Calculated properties

formula, space group, system, functional, remark, conduction band minimum below the vacuum level [eV], measured
Ba1 Ca2 F6, P-3m1, "(10-10)-oriented surface, 10.5 Å slab", HSE06@PBE, -, 1.01, -
B1 N1, P-6m2, "nanosheet, N = 2 layers", rev-vdW-DF2, doubtful, 1.57, "B1 N1 (cubic, F-43m): electron affinity = -0.3 eV"
Ag1 Al1 Te2, I-42d, "(1 1 0)-oriented surface, 13.2 Å slab", HSE06@PBE, -, 3.69, -
InAlAsSb, R3m, "(11-20) surface, 6.6 Å film", GGA-PBE, -, 4.59, -